[DFT (r2SCAN)] gadolinium oxyorthosilicate (Gd2SiO5) (space group C2/c): electrons per atom (filled shells, O 2p) = 5.0, band centre from the valence band top (filled shells, O 2p) = -2.04 eV
[DFT (r2SCAN)] Cu2ZnAl (space group P4/mmm): electrons per atom (filled shells, Cu 3d) = 9.8, band centre from the Fermi level (filled shells, Cu 3d) = -3.99 eV, electrons per atom (filled shells, Zn 3d) = 10, band centre from the Fermi level (filled shells, Zn 3d) = -7.97 eV, electrons per atom (filled shells, Al 3p) = 2.8, band centre from the Fermi level (filled shells, Al 3p) = -4.57 eV
[r2SCAN+rVV10] C17H15BrN2O2 (space group P-1): electrons per atom (filled shells, N 2p) = 3.4, band centre from the valence band top (filled shells, N 2p) = -4.29 eV, electrons per atom (filled shells, Br 4p) = 5.0, band centre from the valence band top (filled shells, Br 4p) = -2.57 eV
[r2SCAN+rVV10] RbOsH2Cl8 (space group P-1): electrons per atom (filled shells, Rb 4p) = 6.0, band centre from the valence band top (filled shells, Rb 4p) = -8.93 eV, electrons per atom (filled shells, Os 5d) = 5.7, band centre from the valence band top (filled shells, Os 5d) = -3.60 eV, electrons per atom (filled shells, H 1s) = 0.4, band centre from the valence band top (filled shells, H 1s) = -5.35 eV
[r2SCAN+U] Sr3LaV4O12 (space group I4/m): electrons per atom (filled shells, La 5d) = 1.1, band centre from the Fermi level (filled shells, La 5d) = -4.96 eV, electrons per atom (filled shells, La 4f) = 0.2, band centre from the Fermi level (filled shells, La 4f) = -3.75 eV, electrons per atom (filled shells, V 3d) = 3.0, band centre from the Fermi level (filled shells, V 3d) = -4.18 eV
[DFT (r2SCAN)] Rb2CuZn3F12 (space group P21/m): electrons per atom (filled shells, F 2p) = 5.7, band centre from the Fermi level (filled shells, F 2p) = -2.55 eV
[DFT (r2SCAN)] HfMnNiAl5 (space group I4mm): electrons per atom (filled shells, Al 3p) = 2.2, band centre from the Fermi level (filled shells, Al 3p) = -4.00 eV
[DFT (r2SCAN)] CePaO4 (space group I41/amd): electrons per atom (filled shells, Ce 5d) = 1.2, band centre from the Fermi level (filled shells, Ce 5d) = -5.80 eV, electrons per atom (filled shells, Ce 4f) = 1.1, band centre from the Fermi level (filled shells, Ce 4f) = -1.13 eV, electrons per atom (filled shells, Pa 6d) = 1.5, band centre from the Fermi level (filled shells, Pa 6d) = -6.35 eV
[r2SCAN+rVV10] AuIr2Te4 (space group Fd-3m): electrons per atom (filled shells, Au 5d) = 9.7, band centre from the Fermi level (filled shells, Au 5d) = -4.51 eV, electrons per atom (filled shells, Ir 5d) = 8.0, band centre from the Fermi level (filled shells, Ir 5d) = -2.93 eV, electrons per atom (filled shells, Te 5s) = 1.8, band centre from the Fermi level (filled shells, Te 5s) = -12.06 eV
[DFT (r2SCAN)] TiPd2Pt (space group Amm2): electrons per atom (filled shells, Ti 3d) = 2.7, band centre from the Fermi level (filled shells, Ti 3d) = -2.75 eV, electrons per atom (filled shells, Pd 4d) = 9.3, band centre from the Fermi level (filled shells, Pd 4d) = -3.43 eV, electrons per atom (filled shells, Pt 5d) = 9.0, band centre from the Fermi level (filled shells, Pt 5d) = -3.78 eV
[r2SCAN+rVV10] GaTh5Se4 (space group I4/m): electrons per atom (filled shells, Th 5f) = 0.6, band centre from the Fermi level (filled shells, Th 5f) = -1.77 eV, electrons per atom (filled shells, Se 4p) = 4.2, band centre from the Fermi level (filled shells, Se 4p) = -4.99 eV
[DFT (r2SCAN)] PdIn2Ga3 (space group P63/mmc): electrons per atom (filled shells, Ga 4s) = 1.1, band centre from the Fermi level (filled shells, Ga 4s) = -5.88 eV, electrons per atom (filled shells, Ga 4p) = 2.0, band centre from the Fermi level (filled shells, Ga 4p) = -4.31 eV
[r2SCAN+U] Cd2PtPuO6 (space group C2/m): electrons per atom (filled shells, Pu 5f) = 4.9, band centre from the Fermi level (filled shells, Pu 5f) = -2.03 eV, electrons per atom (filled shells, O 2p) = 4.8, band centre from the Fermi level (filled shells, O 2p) = -3.66 eV
[DFT (r2SCAN)] La4RhGe3 (space group Pmm2): electrons per atom (filled shells, Ge 4s) = 1.4, band centre from the Fermi level (filled shells, Ge 4s) = -8.36 eV, electrons per atom (filled shells, Ge 4p) = 2.8, band centre from the Fermi level (filled shells, Ge 4p) = -2.35 eV
[r2SCAN+rVV10] C10H5F4MnO2 (space group P-1): electrons per atom (filled shells, Mn 3d) = 5.8, band centre from the valence band top (filled shells, Mn 3d) = -1.70 eV, electrons per atom (filled shells, H 1s) = 0.7, band centre from the valence band top (filled shells, H 1s) = -6.61 eV, electrons per atom (filled shells, C 2p) = 2.5, band centre from the valence band top (filled shells, C 2p) = -5.27 eV
[DFT (r2SCAN)] RhPd2Sb6 (space group P-31m): electrons per atom (filled shells, Sb 5p) = 3.2, band centre from the Fermi level (filled shells, Sb 5p) = -3.14 eV
[DFT (r2SCAN)] TlBa7(BO3)6 (space group R-3): electrons per atom (filled shells, B 2p) = 1.1, band centre from the Fermi level (filled shells, B 2p) = -3.87 eV, electrons per atom (filled shells, O 2p) = 5.1, band centre from the Fermi level (filled shells, O 2p) = -2.36 eV
[DFT (r2SCAN)] MgHf2CoIr2Al2 (space group P-4m2): electrons per atom (filled shells, Al 3p) = 2.6, band centre from the Fermi level (filled shells, Al 3p) = -3.38 eV
[DFT (r2SCAN)] La3IrAl3Si2 (space group P-62m): electrons per atom (filled shells, La 5d) = 2.3, band centre from the Fermi level (filled shells, La 5d) = -2.58 eV, electrons per atom (filled shells, La 4f) = 0.2, band centre from the Fermi level (filled shells, La 4f) = -1.93 eV, electrons per atom (filled shells, Ir 5d) = 8.0, band centre from the Fermi level (filled shells, Ir 5d) = -2.89 eV
[DFT (r2SCAN)] HfRhPtIn (space group I-4m2): electrons per atom (filled shells, Hf 5d) = 2.9, band centre from the Fermi level (filled shells, Hf 5d) = -3.41 eV, electrons per atom (filled shells, Rh 4d) = 8.4, band centre from the Fermi level (filled shells, Rh 4d) = -2.91 eV, electrons per atom (filled shells, Pt 5d) = 8.9, band centre from the Fermi level (filled shells, Pt 5d) = -4.26 eV
[DFT (r2SCAN)] V6Mo5Cr (space group Cmmm): electrons per atom (filled shells, V 3d) = 3.9, band centre from the Fermi level (filled shells, V 3d) = -1.67 eV, electrons per atom (filled shells, Mo 4d) = 5.4, band centre from the Fermi level (filled shells, Mo 4d) = -2.21 eV, electrons per atom (filled shells, Cr 3d) = 5.1, band centre from the Fermi level (filled shells, Cr 3d) = -1.79 eV
[DFT (r2SCAN)] KAl3Si3O10(OH)2 (space group Cc): electrons per atom (filled shells, K 3p) = 6.0, band centre from the valence band top (filled shells, K 3p) = -11.01 eV, electrons per atom (filled shells, Al 3p) = 0.7, band centre from the valence band top (filled shells, Al 3p) = -3.59 eV, electrons per atom (filled shells, H 1s) = 0.3, band centre from the valence band top (filled shells, H 1s) = -5.65 eV
[r2SCAN+U+rVV10] BiCrO4 (space group P2/c): electrons per atom (filled shells, Bi 6s) = 1.7, band centre from the Fermi level (filled shells, Bi 6s) = -9.29 eV, electrons per atom (filled shells, Bi 6p) = 1.2, band centre from the Fermi level (filled shells, Bi 6p) = -5.65 eV, electrons per atom (filled shells, Cr 3d) = 3.9, band centre from the Fermi level (filled shells, Cr 3d) = -5.13 eV
[r2SCAN+rVV10] Tl2BiSbTe4 (space group P2/m): electrons per atom (filled shells, Sb 5s) = 1.9, band centre from the valence band top (filled shells, Sb 5s) = -8.92 eV, electrons per atom (filled shells, Sb 5p) = 2.7, electrons per atom (filled shells, Te 5s) = 1.8, band centre from the valence band top (filled shells, Te 5s) = -11.11 eV, electrons per atom (filled shells, Te 5p) = 4.3
[DFT (r2SCAN)] TiCuGa (space group Cmcm): electrons per atom (filled shells, Ti 3d) = 3.0, band centre from the Fermi level (filled shells, Ti 3d) = -1.75 eV, electrons per atom (filled shells, Cu 3d) = 9.7, band centre from the Fermi level (filled shells, Cu 3d) = -3.80 eV, electrons per atom (filled shells, Ga 4s) = 1.2, band centre from the Fermi level (filled shells, Ga 4s) = -7.20 eV
[DFT (r2SCAN)] ScHf2Rh5 (space group Pbam): electrons per atom (filled shells, Sc 3d) = 1.8, band centre from the Fermi level (filled shells, Sc 3d) = -2.59 eV, electrons per atom (filled shells, Hf 5d) = 2.8, band centre from the Fermi level (filled shells, Hf 5d) = -2.96 eV, electrons per atom (filled shells, Rh 4d) = 8.3, band centre from the Fermi level (filled shells, Rh 4d) = -2.60 eV
[DFT (r2SCAN)] Ca2RuSi2 (space group C2/m): electrons per atom (filled shells, Ru 4d) = 7.7, band centre from the Fermi level (filled shells, Ru 4d) = -2.40 eV, electrons per atom (filled shells, Si 3p) = 3.3, band centre from the Fermi level (filled shells, Si 3p) = -2.59 eV
[r2SCAN+rVV10] Pb2CdO2Cl2 (space group C2/m): electrons per atom (filled shells, O 2p) = 5.0, band centre from the valence band top (filled shells, O 2p) = -2.37 eV, electrons per atom (filled shells, Cl 3p) = 5.6, band centre from the valence band top (filled shells, Cl 3p) = -2.53 eV
[r2SCAN+rVV10] Ra2US6 (space group P42/nmc): electrons per atom (filled shells, U 6d) = 2.5, electrons per atom (filled shells, U 5f) = 2.9, band centre from the valence band top (filled shells, U 5f) = -0.93 eV, electrons per atom (filled shells, S 3p) = 4.7, band centre from the valence band top (filled shells, S 3p) = -3.26 eV
[r2SCAN+rVV10] FrLuTe4 (space group P4/nbm): electrons per atom (filled shells, Lu 5d) = 2.0, electrons per atom (filled shells, Lu 4f) = 14, band centre from the valence band top (filled shells, Lu 4f) = -5.85 eV, electrons per atom (filled shells, Te 5s) = 1.8, band centre from the valence band top (filled shells, Te 5s) = -11.68 eV, electrons per atom (filled shells, Te 5p) = 4.4
[DFT (r2SCAN)] BaMgAg2Zn (space group Imm2): electrons per atom (filled shells, Ba 5p) = 6.0, band centre from the Fermi level (filled shells, Ba 5p) = -13.88 eV, electrons per atom (filled shells, Ag 4d) = 9.9, band centre from the Fermi level (filled shells, Ag 4d) = -5.00 eV, electrons per atom (filled shells, Zn 3d) = 10, band centre from the Fermi level (filled shells, Zn 3d) = -7.45 eV
[DFT (r2SCAN)] GdV2Al20 (space group Fd-3m): electrons per atom (filled shells, Al 3p) = 2.1, band centre from the Fermi level (filled shells, Al 3p) = -4.34 eV